First-principles data

The (0001) surface of ZrNCl (R-3m) was studied in band alignment in G0W0 (on r2SCAN's bands), where its EA (G0W0, most stable surface) equals 4.58 eV. Within band alignment in G0W0 (on r2SCAN's bands), a (0001)-oriented ilmenite-type SnZnO₃ surface is found to have an EA (G0W0, most stable surface) of 4.59 eV.